Simulation summary

- gaseous ZrPh(OMe)3, name: trimethoxo(phenyl)zirconium: binary-encounter-Bethe (BEB) theory on Hartree-Fock orbitals with an ωB97M-V threshold (remark: not checked against measurements) total electron-impact ionization cross section at 10 eV 0.645 Å², total electron-impact ionization cross section at 12 eV 1.68 Å², total electron-impact ionization cross section at 15 eV 4.44 Å², total electron-impact ionization cross section at 20 eV 10.2 Å², total electron-impact ionization cross section at 30 eV 19.3 Å², total electron-impact ionization cross section at 50 eV 27.3 Å²
- 3C-carborundum, complex formed by carbon on the silicon site and oxygen incorporated on the carbon sublattice (C_Si–O_C), 3C polytype, charge +2, C3v symmetry, local vibrational mode: the only one, 2-fold degenerate: HSE06 at r²SCAN's lattice (remark: may lie within the host's longitudinal optical band) harmonic wavenumber 1044 cm-1
- the reaction HfCpCl3(g) + SiH4(g) → HfSi(s) + CpH(g) + 3 HCl(g): optB88-vdW//rev-vdW-DF2 (remark: this method missed its lab check, putting depositions too far uphill) electronic reaction energy 4.15 eV, reaction free energy with each gas at 1 bar (200 °C) 2.96 eV, reaction free energy with each gas at 1 bar (300 °C) 2.71 eV, reaction free energy with each gas at 1 bar (400 °C) 2.46 eV
- breaking of the Ta-O bond in a cluster model of Ta2O5, TaO(OH)2-OTaO(OH)2, on reaction with HF in the aqueous phase, no added explicit waters, c(etchant) = 1 mol dm⁻³, path starting with coordination of the new group to the metal: LC-ωPBE-D3(BJ)/SMD//B3LYP-D4 (remark: this method missed its lab check; the metal has fewer neighbors than in many solids, so may react far more easily than its film; the metal may hold too few waters; ωB97M-V's barriers on metals are below measured ones; forms with a further bridge, which can be much lower, were left out) Gibbs energy barrier at 25 °C (largest rise from the reactants or any minimum reached first) 72.2 kJ/mol, log10 of the Eyring rate per bond in s⁻¹ (25 °C, 1 mol/L of etchant) 0.1
- uncovered (111) face of iridium, band of the Ir-F stretch of F bonded to Ir (mixed with the skeletal bend at B bonded to two F and Ir; one mode per cell) at the reacting site before the step F* + BF2* → BF3 (earlier: BF3 dissociates at its bond to F), cell covering 1.0 square nanometres: r²SCAN+rVV10 mean length of the stretching bonds 1.977 Å, Cartesian force constant between the bond's two atoms (along the bond) 15.1 eV/Å², share of the named motion in the band 72 %
- amorphous InGaO_x (In/Ga = 1/2), O atom (bonded to 1 In and 2 Ga at 1.86 to 2.32 Å), quenched, defect-free, sample ID 6: r²SCAN with semicore states (remark: such values missed their lab check; a learned potential made the glass) quadrupole coupling C_Q of ¹⁷O -4.67 MHz
- Mn adatom on Pt(111): transition-state theory on RPBE with r²SCAN+rVV10's prefactor (remark: the same calculation in r2SCAN+rVV10 missed its lab check on barriers; only a scale, as the barrier is under 3 kT) rate per path of hopping in the easiest direction (400 °C) 2.3e+11 s⁻¹
- Ge(100)-(2×1), with one OH and one H on each dimer, and every OH on the same side of the row, band of the Ge-O stretch of OH bonded to Ge (2 modes per cell) at the reacting site after the step O-H* + HfCl4 → O-HfCl3* + HCl, 1.3 nm² cell: rev-vdW-DF2 (remark: not checked against measurements; the product may have lower forms) infrared intensity (per cell, field normal to the surface) 24 km/mol
- platinum dialuminide (Fm-3m), random distribution of platinum vacancies, 5.8 defects per 100 lattice sites, i.e. 17% of the Pt sublattice, static lattice, directionally averaged: r²SCAN + Kubo-Greenwood on PBEsol geometries (remark: spin-orbit coupling, which is left out, would probably raise it) residual resistivity 27.6 μΩ cm, residual resistivity per defect concentration 4.8 μΩ cm per % of sites
- the reaction SiH4* + I* → SiH3* + HI* on Mo/Si-terminated tetragonal MoSi2(110): RPBE//rev-vdW-DF2 activation barrier from the separately adsorbed reactants 1.52 eV
- the aqueous cleavage of the Si-O bond of Si(SiH3)3-OH (a cluster model of silicon) by acid hydrolysis with H3O⁺, 3 further explicit waters, etchant at 1 mol/L, associative path: LC-ωPBE-D3(BJ)/SMD//B3LYP-D4 (remark: this method missed its lab check; no saddle was found, so a constrained structure stands in for it; probably too high, as the hydronium must stay beside the bond) Gibbs energy of the second transition state relative to the separated reactants (Si-O breaks, 25 °C) 74.2 kJ/mol
- F-covered Si0.5Ge0.5(100) surface (2×1, 1 F on each dimer atom), etch step H(g) → H (on the site's neighbour Si), with the surface's Si-Si parted (the first reaction of H• near the Ge-Si back bond of (*Ge)(*Si)(*SiF)GeF), near the site: one Si that starts bonded to Si at 2.34, Si at 2.37, Si at 2.37 and Ge at 2.40 Å, 1.22 nm² cell: r²SCAN+rVV10 (remark: this method missed its lab check on barriers; another bond may react more easily; no saddle was found; one random arrangement of the alloy; semilocal DFT tends to lower or remove radicals' barriers) activation barrier (from the start of the path) 0.00 eV
- molybdenum interstitial in amorphous Ta3N5, cell average, taking the minimum-energy configuration from each cell: PBEsol on r²SCAN geometries (remark: not checked against measurements; a learned potential made the glass; charge or spin leaves the guest in some cells; a charge between them is left out, as it didn't stay on the guest) transition level above valence band (+2/0) 1.08 eV
- the reaction Rh(C2H4)2(acac)* → Rh(CH3C(O)CHC(CH2)O)(C2H4)2* + H* on Rh(111) precovered with 1.3 acac per nm², 1.57 nm² cell, acac: acetylacetonate: RPBE//rev-vdW-DF2 (remark: any barrier to entering the layer is left out) energy of the transition state relative to the gas-phase reactant 1.69 eV
- hydrogen-covered 2×1 silicon (001) surface, band of the Ge-B stretch of BH2 bonded to two Ge (the lower in wavenumber of 2 such; one mode per cell) at the reacting site after the step BH3(g) + H* → BH2* + H2(g) (at a surface Ge atom next to Ge), cell covering 2.4 square nanometres: rev-vdW-DF2 (remark: the product may have lower forms) harmonic wavenumber 341 cm-1
- H3O⁺-promoted hydrolysis of the Si–N bond of the Si3N4 model cluster Si(OH)3-NHSiH3 in water, associative attack at 1 molar etchant, with 4 more water molecules included explicitly: r²SCAN-D4/SMD//B3LYP-D4 (remark: this method missed its lab check; ωB97M-V's Si-N barriers are far below those from measured etch rates) Gibbs energy barrier at 25 °C (largest rise from the reactants or any minimum reached first) 32.3 kJ/mol, log10 of the Eyring rate per bond in s⁻¹ (25 °C, 1 mol/L of etchant) 7.1